At the DFT-r2SCAN level, Ti<sub>5</sub>Te (space group #65) shows a ΔE<sub>f</sub> of -0.22 eV/atom.